DFT results

[PET-MAD-S 1.6 (machine-learned potential)] Bi2Sn6AuPd (P2, monoclinic), -2.4% biaxial strain in the (100) plane: cell volume per atom = 25.7 Å³ per atom
[PET-MAD-S 1.6 (machine-learned potential)] ZnMgO2 (P3m1, trigonal): cell volume per atom = 11.8 Å³ per atom
[DFT-PBEsol] KH2PO3S (Cm, monoclinic) (remark: without LO-TO splitting): highest Γ-point phonon frequency = 2271 1/cm
[SevenNet-l3i5+D3(BJ) (machine-learned potential)] Lu2YTiO6 (R32, rhombohedral) (remark: without LO-TO splitting): highest Γ-point phonon frequency = 611 1/cm